Computed values

Formula	Case	Functional	Remark	Average first-shell distance around yttrium [Å]	Shortest bond length around Y [Å]	Longest Y nearest-neighbor bond length [Å]	Magnitude of the Y off-centring from the lattice site [Å]	Average bond length of the replaced host atom before doping [Å]
GaN (P63mc) at a doping level of 2.7×10²¹ cm⁻³ (6.25% substitution of Ga by Y)	periodic array of neutral dopants, at the undoped r2SCAN lattice, site symmetry 3m	r2SCAN	not checked against measurements	2.142	2.129	2.180	0.05	1.948